Computed values

Formula; Symmetry; System; Method; Remark; Result
reduced-density amorphous InGaZnO4 (ρ = 5.53 g cm⁻³); -; Ga atom (bonded to 4 O at 1.83 to 1.90 Å) (the 4th highest in coupling of 4 such), pristine structure from quench run 2; LAK on r2SCAN geometries; "such values missed their lab check; a learned potential made the glass"; quadrupole interaction constant C_Q of the ⁷¹Ga nucleus -18.0 MHz
sublimation Cd2(S2CNEt2)4(s) → Cd2(S2CNEt2)4(g); -; P21/c molecular crystal with 2 formula units in the primitive unit cell; r2SCAN-D4//rev-vdW-DF2; the same calculation in rev-vdW-DF2 missed its lab check on differences between like compounds; "static sublimation energy without vibrational contributions 225.0 kJ/mol; sublimation enthalpy ΔH_sub at 298 K 221.5 kJ/mol; D4 dispersion contribution to the static sublimation energy 133.8 kJ/mol"
pristine monoclinic ZrO2(-111) slab after adding 3.0 HCl per nm² as adsorbate; -; removal of one surface atom as ZrCl4(g), 1.33 nm² supercell; RPBE//r2SCAN+rVV10; "not checked against measurements; an upper bound"; lowest removal energy found among the sites, with any ligands supplied by the surface 2.01 eV
gas-phase dissociation InMe → In + CH3; -; -; CCSD(T)//ωB97X-D3(BJ); not checked against measurements; energy required to break the bond at T = 0 K 2.20 eV
otherwise clean Si(001)-(2×1) with rebonded SB step edges; -; reaction Cl* + H* → HCl(g) (recombinative desorption) at the two atoms of the upper terrace's last dimer (Si-Cl and Si-H), 4.73 nm² supercell; r2SCAN+rVV10; "other bonds change too; the steps were kept buckled, though a level form with spins is lower in some methods"; ΔZPE of reaction (to separated products) -0.08 eV
an isolated pair of neutral Kr and Re atoms; -; lowest electronic state found, relative to the separate atoms; scalar-relativistic Hartree-Fock; "not checked against measurements; lacks spin-orbit coupling, which matters here"; "pair potential V(r) at r = 1.1 Å 151.3 eV; pair potential V(r) at r = 1.2 Å 100.5 eV; pair potential V(r) at r = 1.3 Å 67.85 eV; pair potential V(r) at r = 1.4 Å 46.47 eV; pair potential V(r) at r = 1.5 Å 32.36 eV; pair potential V(r) at r = 1.6 Å 22.93 eV"
niobium disilicide (NbSi2); P6_222; Nb-on-Si antisite defect; PBEsol + defect scattering theory; not checked against measurements; isotropic average of the dilute-limit defect resistivity per at.% 58.3 μΩ cm per at.%
vanadium gallium carbide V2GaC; P6_3/mmc; (0001) surface orientation, [11-20] transport direction, no grain boundaries, purely diffuse surface scattering; r2SCAN + a Boltzmann size-effect model; "not checked against measurements; its bulk resistivity comes from a calculation that missed its lab check"; "film resistivity ρ at t = 5 nm, T = 295 K 22.8 μΩ cm; film resistivity ρ at t = 10 nm, T = 295 K 20.1 μΩ cm; film resistivity ρ at t = 20 nm, T = 295 K 18.7 μΩ cm"
gaseous chlorodimethylaluminium (AlMe2Cl); -; Cl atom (bonded to Al), isolated molecule; HSE06 ΔSCF on r2SCAN+rVV10 geometries; its lab check passed, but lacked some of these elements; "Cl 2p3/2 binding energy (referenced to the vacuum level, calibrated to one measured line) 205.33 eV; Cl 2p3/2 binding energy shift relative to Cl bonded to H in gas-phase HCl -2.06 eV"
amorphous ternary oxide containing indium and zinc in a mole ratio of 1 to 1; -; In atom (bonded to 6 O at 2.06 to 2.58 Å), pristine structure from quench run 3; DFT-r2SCAN; "such values missed their lab check, which had only other elements; a learned potential made the glass; the sign means little, as η is near 1"; "¹¹⁵In quadrupolar coupling constant C_Q 266 MHz; EFG asymmetry parameter η 0.93"
wurtzite Al0.67Sc0.33N with Zn on 2.08% of the cation sites and O on 2.08% of the anion sites; -; stress-free, Al31Sc16ZnN47O SQS supercell, one configuration; r2SCAN+rVV10; -; "cell volume per cation 23.01 Å^3; axial ratio 1.524; u_avg (wurtzite internal parameter) 0.3969"
zinc oxide (ZnO); -; Ru-for-Zn substitution, charge +1, spin 5/2, about C3v symmetry, nucleus: Zn with 4 O at 1.95 to 2.01 Å, 3.3 Å from the atom with the most spin, mean of 6 alike; r2SCAN on HSE06 geometries; -; "zinc-67 nuclear quadrupole coupling constant (NQCC) 10.4 MHz; N↑ − N↓ in the atom's Voronoi cell 0.011 electrons"
vacant O site near the boundary between non-crystalline Al2O3 and non-crystalline InGaZnO4; -; d = 2.0 Å from interface 1 into a-Al2O3, first shell 2 Al / 1 In, EF = EV (a-InGaZnO4), μ ref. O2 molecule; DFT-HSE06; "one site in one model; not checked against measurements"; "E_form(q = +1) 2.35 eV; E_form(q = 0) 4.72 eV"
β-silicon nitride; P6_3/m; Ge-for-N substitution, charge +2, spin 1/2, on the N site with 3 Si at a mean 1.73 Å, about C1 symmetry, nucleus: Si with 3 N at 1.70 to 1.71 Å and 1 Ge at 2.23 Å, 2.23 Å from the atom with the most spin; DFT-HSE06; "this charge is never the stable one; the isotropic part lacks core polarization"; "²⁹Si Fermi contact term -13.6 MHz; anisotropic ²⁹Si hyperfine constant b (A∥ = a + 2b) -4.40 MHz"
m-hafnium oxide; -; Si-for-Hf substitution, N↑ − N↓ equivalent to 0 μB at q = 0 and 1 μB at q = -1, higher-lying local minimum at q = 0; DFT-r2SCAN; "one vibration describes it poorly; the host also self-traps holes; from an extrapolated curve; such barriers missed their lab check, and real ones can be far lower"; nonradiative hole capture barrier in the Marcus approximation, charge state -1 before capture 0.36 eV
SiBr4 adsorbed on Si-terminated C54-TiSi2(111); -; -; rev-vdW-DF2; -; d_max(Br-Si) within the adsorbate 2.22 Å
reaction Ru(C6H6)(chd)* → Ru(chd)* + C6H6* on Ru(0001) precovered with 5.0 O per nm²; -; 1.59 nm² cell, chd: 1,3-cyclohexadiene; harmonic transition-state theory on rev-vdW-DF2; "this method missed its lab check on clean surfaces' barriers; any barrier to entering the layer is left out; DFT didn't follow the whole path; the saddle is mainly another motion than the bond's breaking; may be too fast, as any rise to the separated fragments isn't counted"; log10 of the reactive sticking coefficient at 300 °C, neglecting site blocking by the layer -2.2
ligand-exchange intermediate for TiBr4(g) + AlH(CH3)2(g) → TiHBr3(g) + Al(CH3)2Br(g); -; S = 0, new bonds formed and old bonds not yet broken; r2SCAN-D4//ωB97X-D3(BJ); not checked against measurements; enthalpy relative to the separated reactants at 298 K -81.9 kJ/mol
an extra Ag atom in amorphous Ti35Al15N50; -; relaxed from the largest voids, mean over sites; PBEsol on r2SCAN geometries; "not checked against measurements; a learned potential made the glass"; incorporation energy with respect to bulk Ag 1.49 eV
amorphous ternary oxide containing gallium and zinc in a mole ratio of 1 to 2; -; "Ga atom (neighbours O at 1.79, 1.81, 1.85 and 1.91 Å; nearest metal Zn at 2.78 Å; 3.56 Å from the defect) at an O vacancy (charge +1; the missing O was bonded to 2 Ga and 2 Zn; nearest metals Ga at 1.7 Å, Zn at 2.4 Å, Zn at 2.7 Å, Ga at 2.9 Å and Zn at 3.3 Å)"; HSE06 on r2SCAN geometries; "not checked against measurements; a learned potential made the glass; it may ionize in a larger cell; this method's Ga and In couplings were 30 to 70% too small in two measured radicals; the isotropic part lacks core polarization; this form is never the stable one in HSE06"; "⁶⁹Ga isotropic hyperfine coupling constant 27.8 MHz; principal ⁶⁹Ga hyperfine coupling constant of smallest magnitude 25.8 MHz; intermediate-magnitude principal value of the ⁶⁹Ga hyperfine tensor 26.6 MHz; largest-magnitude principal value of the ⁶⁹Ga hyperfine tensor 30.9 MHz"
Ru–Ag pair (neutral atoms, isolated); -; ΔE = E_pair − ΣE_atom, lowest electronic state identified; scalar-relativistic Hartree-Fock; not checked against measurements; pair potential V(r) at r = 2.4 Å 0.285 eV
elementary step RuH2(PF3)* → RuH2* + PF3* on the Ru/Si-terminated (110) surface of RuSi in the CsCl structure type; -; -; RPBE//rev-vdW-DF2; this method puts whole depositions too far uphill; ΔE_rxn (species adsorbed separately) 0.29 eV
tin ad-atom on a single freestanding sheet of 2H-phase WS2; -; -; r2SCAN+rVV10; -; ground-state charge for electron chemical potential at midgap 0.00 e
single adatom of Cu on Co(0001) with one quarter of its top-layer sites taken by Si; -; -; transition-state theory on r2SCAN+rVV10 with RPBE's prefactor; "not checked against measurements; the added element's arrangement is assumed; only a scale, as the barrier is under 3 kT"; jump rate per path along the easiest diffusion direction at 400 °C 1.4e+11 s⁻¹